Computed values

Calculations on an O vacancy with added N near the interface of amorphous HfO2 on amorphous In3GaZn2O8 (0.0 Å into the amorphous HfO2 from interface 2) with HISS (remark: one site in one model; a metastable level in HSE06; the glass itself may hold the carrier; includes a wider rearrangement of the stack; the same calculation in HSE06 missed its lab check) yield a (+2/+1) charge transition level above the VBM of amorphous In3GaZn2O8 of 2.86 eV and a (+1/0) charge transition level above the VBM of amorphous In3GaZn2O8 of 2.72 eV.